First-principles data

Compound; Space group; Theory; Result
K2AgAsCl6; R-3; r2SCAN+rVV10; valence-band separation E_v1 − E_v2 0.86 eV
Ca2V2O7; P-1; r2SCAN + SOC; "hole-band spin splitting 0.00 meV; valence-band spin-splitting coefficient α 0.00 eV Å; conduction-band spin splitting Δ_c 0.00 meV; spin-splitting strength α in the conduction band 0.00 eV Å"
La2YAg2Al7; R-3m; DFT (r2SCAN); "distance between the nearest silver and aluminum atoms 2.67 angstrom; shortest Al–Al bond length 2.76 angstrom; distance between the nearest yttrium and silver atoms 3.26 angstrom; distance between the nearest lanthanum and aluminum atoms 3.28 angstrom"
Hf2GaAl6; C2/m; DFT (r2SCAN); "average partial charge on hafnium by Bader partitioning 0.86 e; average partial charge on gallium by Bader partitioning -0.95 e; average partial charge on aluminum by Bader partitioning -0.13 e"
MnFeSi; P-62m; DFT (r2SCAN); "distance between the nearest iron and silicon atoms 2.30 angstrom; distance between the nearest manganese and silicon atoms 2.50 angstrom"
Ti8FeGa2; Immm; DFT (r2SCAN); formation energy from the elements -0.24 eV atom⁻¹
SrCuGa2; R-3m; DFT (r2SCAN); formation energy from the elements -0.38 eV atom⁻¹
V3Cr3Sn2; R32; DFT (r2SCAN); density of states at the Fermi level 0.34 per eV per atom